- amorphous Si70Ca30 oxynitride with 34% N: r2SCAN with HSE06's shift (remark: a learned potential made the glass) computed E_Tauc 5.58 eV, optical constant n at 633 nm 1.746
- non-crystalline Sn/Zn-doped Ga2O3 (5 cation % Sn and 5 cation % Zn): DFT-r2SCAN (remark: a learned potential made the glass) static dielectric constant 10.8
- non-crystalline Si-Li-P-O (cation ratio Si:Li:P = 60:20:20): DFT-r2SCAN (remark: a learned potential made the glass) static dielectric constant 4.66
- non-crystalline Zr-Mg-La-Hf-O (cation ratio Zr:Mg:La:Hf = 35:26:24:15): DFT-r2SCAN (remark: a learned potential made the glass) static dielectric constant 19.0
- amorphous Fe57B20Hf13W10: DFT-r2SCAN (remark: a learned potential made the glass) dens. 10.35 g/cc, CN_avg 11.9, average bond length 2.566 Å, formation energy 0.0210 eV per atom
- amorphous Co56Ni16Ta16Zr12: DFT-r2SCAN (remark: a learned potential made the glass) dens. 10.37 g/cc, CN_avg 12.3, average bond length 2.655 Å, formation energy -0.0450 eV per atom
- non-crystalline Ta/Ge-doped TiO2 (12 cation % Ta and 11 cation % Ge): r2SCAN+rVV10 (remark: a learned potential made the glass) dens. 4.600 g/cc, E 112 GPa, mean cationic coordination number ⟨CN⟩ 5.52, average bond length 1.927 Å, formation energy -3.09 eV per atom
- non-crystalline (Y0.81Al0.19)2O3: r2SCAN+rVV10 (remark: a learned potential made the glass) dens. 4.835 g/cc, E 116 GPa, mean cationic coordination number ⟨CN⟩ 5.82, average bond length 2.221 Å, formation energy -3.71 eV per atom
- amorphous iron-cobalt-yttrium (55 at.% Fe, 25 at.% Co and 20 at.% Y): DFT-r2SCAN (remark: a learned potential made the glass) dens. 6.792 g/cc, CN_avg 12.1, average bond length 2.767 Å, formation energy 0.0569 eV per atom
- amorphous Sb37P15Se26S22: r2SCAN+rVV10 (remark: a learned potential made the glass) dens. 4.574 g/cc, E 21.7 GPa, CN_avg 2.63, average bond length 2.537 Å, formation energy -0.115 eV per atom
- non-crystalline Zr-doped La2O3 (10 cation % Zr): r2SCAN with HSE06's shift (remark: a learned potential made the glass) computed E_Tauc 4.96 eV, optical constant n at 633 nm 2.082
- amorphous Si11Te89 oxide: DFT-r2SCAN (remark: a learned potential made the glass) static dielectric constant 19.2